Within r²SCAN + T-matrix and Boltzmann transport, La on the Al site in zinc blende aluminum arsenide (space group F-43m) (1e20 neutral defects per cm³ at 300 K, in the relaxation time approximation) (remark: this method missed its lab check) is found to have a phonon frequency (below which 50% of the heat is carried) of 2.9 THz and a phonon mean free path (below which 50% of the heat is carried) of 60 nm.